Within SOGGA11, Bi2CaCu2O4Se2 in No. 139 is found to have a density of states N(E) averaged over approximately EF ± 0.4 eV of 0.498 states/eV per atom.
Within DFT-r2SCAN, a neutral O self-interstitial in iridium oxide (IrO3) in No. 167 (32-atom cell) is found to have a density of states N(E) averaged over approximately EF ± 0.4 eV of 0.528 states/eV per atom.
the Zr-Ti-Mn compound ZrTi3Mn2 in No. 123 was studied in HISS, where its density of states N(E) averaged over approximately EF ± 0.4 eV equals 0.545 states/eV per atom.
A Fe dopant on a W site in W-Al compound WAl5 in No. 182 (1 in 6) was studied in DFT-HSE06, where its density of states N(E) averaged over approximately EF ± 0.4 eV equals 0.178 states/eV per atom.
the Co-Pd-Ni compound Co2Pd3Ni3 in No. 8 was studied in DFT-r2SCAN, where its density of states N(E) averaged over approximately EF ± 0.4 eV equals 1.002 states/eV per atom, its spin polarisation near the Fermi level equals -72.00 % and its largest local magnetic moment (spin contribution) equals 2.114 μB.
Within DFT-r2SCAN, a two-dimensional structure of Nb2S4Se2W is found to have a density of states N(E) averaged over approximately EF ± 0.4 eV of 0.604 states/eV per atom.
A Sn dopant on a Ti site (site 1 of 3) in CCrN3Ti3 in No. 160 (8.33% Sn) was studied in vdW-DF-cx, where its density of states N(E) averaged over approximately EF ± 0.4 eV equals 0.369 states/eV per atom, its spin polarisation near the Fermi level equals 0.76 %, its total spin magnetic moment of the cell equals 8.353 μB and its largest local magnetic moment (spin contribution) equals 2.225 μB.
Within DFT-r2SCAN, neutral O at an interstitial site in platinum germanide (Pt2Ge) in No. 139 (24-atom cell) is found to have a density of states N(E) averaged over approximately EF ± 0.4 eV of 0.265 states/eV per atom.
A Cr dopant on an Al site in Mn-Al compound MnAl12 in No. 204 (1 in 24) was studied in PBEsol+SOC, where its density of states N(E) averaged over approximately EF ± 0.4 eV equals 0.420 states/eV per atom, its total spin magnetic moment of the cell equals 3.576 μB, its largest local magnetic moment (spin contribution) equals 2.678 μB and its magnitude of the largest atomic orbital magnetic moment equals 0.011 μB.
Ba substituting for Sc (8-fold site) in Sc5Si3 in P63/mcm (1 in 20) was studied in r2SCAN+SOC, where its density of states N(E) averaged over approximately EF ± 0.4 eV equals 0.583 states/eV per atom.
Within r2SCAN+SOC, the Ca-Mg-In compound CaMgIn in No. 129 is found to have a density of states N(E) averaged over approximately EF ± 0.4 eV of 0.469 states/eV per atom.
the Ru-Rh-Co compound RuRh2Co2 in No. 156 was studied in DFT-PBEsol, where its density of states N(E) averaged over approximately EF ± 0.4 eV equals 1.242 states/eV per atom, its spin polarisation near the Fermi level equals -6.46 % and its largest local magnetic moment (spin contribution) equals 1.738 μB.
Neutral antisite Y on the La sublattice (site 3 of 3) in La-Y-Co compound La7YCo3 in No. 143 (33-atom cell) was studied in DFT-HSE06, where its density of states N(E) averaged over approximately EF ± 0.4 eV equals 0.896 states/eV per atom.
A Co dopant on an Ir site in D019 Ir3W (1 in 18) was studied in DFT-HSE06, where its density of states N(E) averaged over approximately EF ± 0.4 eV equals 0.455 states/eV per atom.
A neutral P vacancy defect (site 1 of 3) in lanthanum iridium nickel phosphide (La2Ir3NiP4) in No. 115 (40-atom cell) was studied in vdW-DF2, where its density of states N(E) averaged over approximately EF ± 0.4 eV equals 0.576 states/eV per atom.
Zn substituting for Ni in MnNi2Al4 in R-3m (1 in 8) was studied in DFT-r2SCAN, where its density of states N(E) averaged over approximately EF ± 0.4 eV equals 0.383 states/eV per atom, its spin polarisation near the Fermi level equals -20.34 %, its total spin magnetic moment of the cell equals 8.173 μB and its largest local magnetic moment (spin contribution) equals 2.951 μB.
the Mg-Co-Pd compound MgCoPd6 in No. 123 was studied in optB88-vdW, where its density of states N(E) averaged over approximately EF ± 0.4 eV equals 1.102 states/eV per atom, its spin polarisation near the Fermi level equals -35.45 % and its largest local magnetic moment (spin contribution) equals 1.947 μB.
A Ti dopant on a Zr site in strontium zirconium aluminum oxide (Sr2ZrAlO6) in No. 225 (1 in 4) was studied in DFT-r2SCAN, where its density of states N(E) averaged over approximately EF ± 0.4 eV equals 0.450 states/eV per atom, its spin polarisation near the Fermi level equals -40.88 % and its largest local magnetic moment (spin contribution) equals 0.204 μB.
Neutral antisite Ru on the Cu sublattice in Ru-Ni-Cu compound Ru2NiCu in No. 123 (36-atom cell) was studied in DFT-r2SCAN, where its density of states N(E) averaged over approximately EF ± 0.4 eV equals 1.197 states/eV per atom.
Within DFT-PBEsol, the Fe-In-Al compound Fe4InAl3 in No. 47 is found to have a density of states N(E) averaged over approximately EF ± 0.4 eV of 1.160 states/eV per atom, a spin polarisation near the Fermi level of -60.63 % and a largest local magnetic moment (spin contribution) of 0.809 μB.
Within DFT-r2SCAN, a Mo dopant on a Ti site (site 1 of 2) in C2SeSnTi4 in No. 187 (1 in 16) is found to have a density of states N(E) averaged over approximately EF ± 0.4 eV of 0.433 states/eV per atom.
Ga substituting for Zn in FrZnAs in P-6m2 (1 in 12) was studied in DFT-PBEsol, where its density of states N(E) averaged over approximately EF ± 0.4 eV equals 0.235 states/eV per atom.
Zr6In4AlGa in I4/mmm was studied in TM, where its density of states N(E) averaged over approximately EF ± 0.4 eV equals 0.683 states/eV per atom.
Within DFT-r2SCAN, C2SbSc3 in No. 194 (remark: doubtful: the average over energy may be far from the value at the Fermi level itself, and can even change the other way) is found to have a density of states N(E) averaged over approximately EF ± 0.4 eV of 0.527 states/eV per atom.